Compound; Symmetry; Case; Theory; Remark; Result
monoclinic ZrO2; P21/c; F on O's site next to Ga on Zr's site, charge -1, spin 1/2, on the O site with 3 Zr at a mean 2.09 Å, about C1 symmetry, nucleus: O with 3 Zr at 2.08 to 2.18 Å, 2.48 Å from the atom with the most spin; r2SCAN on HSE06 geometries; this charge is never the stable one; "CQ(¹⁷O) 0.28 MHz; Voronoi atomic spin population ρ 0.037 electrons"
corundum (Al2O3); -; aluminum-site magnesium next to aluminum-site germanium, charge +1, spin 1/2, about C1 symmetry, nucleus: O with 4 Al at 1.87 to 2.03 Å, 2.56 Å from the atom with the most spin; r2SCAN on HSE06 geometries; "HSE06, which gave the structure, may spread the hole too far; the sign means little, as η is near 1"; CQ(¹⁷O) -0.97 MHz
monoclinic HfO2; P21/c; hafnium-site magnesium next to oxygen-site carbon, charge +1, spin 1/2, on the O site with 3 Hf at a mean 2.08 Å, about C1 symmetry, nucleus: O with 1 C at 1.43 Å, 2 Hf at 2.19 to 2.21 Å and 1 Mg at 2.46 Å, 1.43 Å from the atom with the most spin; r2SCAN on HSE06 geometries; -; "CQ(¹⁷O) -7.23 MHz; Voronoi atomic spin population ρ 0.096 electrons"